DFT results

Q: What does PBE give for an atomically thin sheet of CrTa3Se8?
A: The electron work function is 4.67 eV.

Q: What does PBEsol give for a (11-20) film of CaMgSi (about 9 Å thick (on the ordered crystal's own axes), with Cd for the outermost Mg)?
A: The electron work function is 4.05 eV.

Q: What does LDA give for an atomically thin sheet of 1T-CoTe2 (2 layers)?
A: The electron work function is 5.01 eV.

Q: What does r2SCAN+rVV10 give for the (111) surface of In (Im-3m) (14.3 Å film)?
A: The electron work function is 4.13 eV.
When In (tetragonal, In type, I4/mmm) is measured, the work function is 4.08 eV.

Task: estimate the WC result for a tetragonal Ni2KSe2(100) slab (I4/mmm) (7.7 Å film).
Answer: electron work function 3.84 eV

Task: estimate the LDA result for an orthorhombic Mo2WTa2(010) slab (Fmmm) (4.6 Å film).
Answer: electron work function 4.54 eV

Task: estimate the LDA result for a sheet of H4FeMnO4 (P2/m) (2 layers) (remark: not the ground state).
Answer: electron work function 1.85 eV

Task: estimate the PBEsol result for the (010) surface of PtNiGe2 (P21/m) (5.4 Å film).
Answer: electron work function 4.74 eV

Task: estimate the PBE result for a (111) thin film of Fe (about 8 Å thick, with Mn for the outermost Fe).
Answer: electron work function 3.65 eV

Q: What does PBE give for a tetragonal In4K(100) slab (I4/mmm) (7.4 Å film)?
A: The electron work function is 3.52 eV.

Task: estimate the PBE result for a cubic NiVSi(110) slab (F-43m) (7.8 Å film).
Answer: electron work function 4.76 eV

Task: estimate the r²SCAN result for an orthorhombic Al3CuNiCo(010) slab (Amm2) (6.1 Å film).
Answer: electron work function 4.75 eV

Q: What does r2SCAN+rVV10 give for an atomically thin sheet of monoclinic NbTaPdS6 (Cm) (2 layers)?
A: The electron work function is 5.63 eV.

Q: What does LDA give for a (001) thin film of MnSe (about 8 Å thick) (remark: not the ground state)?
A: The electron work function is 4.60 eV.

Q: What does PBEsol+D3 give for a sheet of SbGaSe2Te (R3m) (3 layers) (remark: doubtful)?
A: The electron work function is 4.26 eV.

Q: What does PBEsol give for the (110) surface of Nb2RuPt (P4/mmm) (8.1 Å film)?
A: The electron work function is 4.62 eV.